1. Ga3Zn4MgCa2 (P-4m2): r2SCAN meta-GGA shear modulus 31.7 GPa, Young's modulus 80.7 GPa, Poisson ratio 0.27, density 4.90 g/cm³, hydrostatic bulk modulus 59.5 GPa, universal anisotropy index 0.12
2. LaNi4Ag (P-6m2): r2SCAN with spin–orbit coupling magnetic anisotropy constant -0.13 MJ/m³, magnetic anisotropy energy -0.019 meV per magnetic atom, spin magnetisation 0.14 T
3. C32H30N6O6V2 (P-1): r2SCAN+rVV10 mean Bader basin volume (N) 11.0 Å³, mean Bader basin volume (H) 6.4 Å³, mean Bader basin volume (V) 6.9 Å³, mean Bader basin volume (C) 9.8 Å³, mean Bader basin volume (O) 15.7 Å³
4. MoTa2B2 (P4/mbm): r2SCAN meta-GGA formation energy -0.77 eV per atom
5. Sn2Rh2Mg7 (Immm): r2SCAN meta-GGA field gradient Vzz (Rh) 1.44 ×10²¹ V/m², field gradient's asymmetry (Rh) 0.51, field gradient Vzz (Sn) 7.48 ×10²¹ V/m², field gradient's asymmetry (Sn) 0.43
6. C2H13B11KNO (C2/m): r2SCAN+rVV10 mean Bader charge (K) 0.89 e, mean Bader charge (B) 0.70 e, mean Bader charge (C) 0.09 e, mean Bader charge (O) -1.26 e, mean Bader charge (N) -1.32 e, mean Bader charge (H) -0.48 e
7. Zn2Ba (Imma): r2SCAN meta-GGA states at the Fermi level per eV per atom of its element (Ba 5d) 0.89, states at the Fermi level per eV per atom of its element (Zn 3d) 0.005
8. TcCa2KN4 (Pmn2_1): r2SCAN with spin–orbit coupling r2SCAN gap with the coupling 2.61 eV
9. Ir2NiFe3 (Cmmm): r2SCAN meta-GGA states at Fermi level with spin-orbit coupling 0.53 per eV per atom, cohesive energy with spin-orbit coupling 5.32 eV/atom
10. VSrF5 (P2_1/c): r2SCAN+U mean Bader charge (Sr) 1.76 e, mean Bader charge (V) 2.12 e, mean Bader charge (F) -0.78 e
11. BiSn8Ba2 (P-1): r2SCAN meta-GGA electrons per atom (filled shells, Bi 6s) 1.8, band centre from the Fermi level (filled shells, Bi 6s) -10.90 eV, electrons per atom (filled shells, Bi 6p) 3.3, band centre from the Fermi level (filled shells, Bi 6p) -2.67 eV
12. CrLi2O2F (P-3m1): r2SCAN+U mean Bader basin volume (Li) 2.9 Å³, mean Bader basin volume (Cr) 7.4 Å³, mean Bader basin volume (O) 12.1 Å³, mean Bader basin volume (F) 13.8 Å³
13. PdSr2H4 (Pnma): r2SCAN meta-GGA nearest neighbours (Pd–H) 1.75 Å, nearest neighbours (Sr–H) 2.55 Å
14. Pd2AgAu (I4/mmm): HSE06 hybrid DFT calculated band gap 0.00 eV
15. BiPd2Ba5 (I4/mcm): r2SCAN meta-GGA electrons per atom (filled shells, Bi 6p) 4.9, band centre from the Fermi level (filled shells, Bi 6p) -2.12 eV
16. MnCsP2S7 (C2): HSE06 hybrid DFT calculated band gap 0.44 eV
17. Nb3YS6 (P6_3/mcm): r2SCAN meta-GGA bulk modulus 92 GPa
18. Ga16Rh3La4 (P4/mmm): r2SCAN meta-GGA unscreened plasma energy of free electrons 2.72 eV, least unscreened plasma energy over polarisations 1.89 eV, lowest plasmon 13.86 eV, plasmonic quality −ε1/ε2 at 633 nm 0.01, sunlight absorbed by an opaque piece 40 %, daylight through a 10 nm film 17 %
19. Ga4Ru5Ge (P4/mmm): r2SCAN meta-GGA mean interband ε2 from 800 to 2500 nm 7.8
20. Zr4CP2N (P-3m1): r2SCAN meta-GGA reflectance (450 nm) 46 %, reflectance (550 nm) 45 %, reflectance (633 nm) 49 %, reflectance (650 nm) 51 %
21. Ca2AgFeO3Se (P4/nmm): r2SCAN meta-GGA net magnetic moment 0.00 μB per atom
22. PdCo (R-3m): r2SCAN meta-GGA electrons per atom (filled shells, Co 3d) 7.7, band centre from the Fermi level (filled shells, Co 3d) -2.65 eV, electrons per atom (filled shells, Pd 4d) 9.3, band centre from the Fermi level (filled shells, Pd 4d) -3.40 eV
23. PbCaRb2Cl6 (P2_1/c): r2SCAN+rVV10 hole mass (at 15° from [10−1]) 2.7 m_e, hole mass (at 21° from the normal to the ab plane) 2.9 m_e, hole mass (along b) 3.5 m_e
24. MgEuF4 (Cmcm): r2SCAN meta-GGA other spins edge below the valence band top 6.32 eV, other spins edge above the conduction band bottom 0.48 eV